Calculated properties

Calculations on NbMoO4 [Pbcn] with r2SCAN yield a bulk modulus B_0 of 242 GPa. Calculations on Ca8Y2Ni16GeSi3 [P21/c] with r2SCAN yield a bulk modulus B_0 of 105 GPa. Calculations on HfCo2Si2 [P4/nmm] with r2SCAN yield a bulk modulus B_0 of 208 GPa. Calculations on Al8NbMo3N16H8 [P6_3/mmc] with PBEsol yield a bulk modulus B_0 of 79 GPa. Calculations on B2 iron rhodium [Pm-3m] with r2SCAN yield a bulk modulus B_0 of 216 GPa. With r2SCAN, we obtain for Ti4MoC5 [R-3m] a bulk modulus B_0 of 282 GPa. With r²SCAN+rVV10, we obtain for CH3NH3TlGe2Cl6 [P1] a bulk modulus B_0 of 12 GPa. Calculations on Ni2GeSi3 [P4/nmm] with r2SCAN yield a bulk modulus B_0 of 149 GPa. With r2SCAN, we obtain for Pd3Se2 [R32] a bulk modulus B_0 of 98 GPa. Calculations on Sr7Cu24PdO32 [Cmm2] with r²SCAN+U yield a bulk modulus B_0 of 94 GPa. Calculations on Sc2Ti2O7 [Fd-3m] with r2SCAN yield a bulk modulus B_0 of 211 GPa. With r²SCAN+rVV10, we obtain for LaPtGa [Pnma] a bulk modulus B_0 of 105 GPa.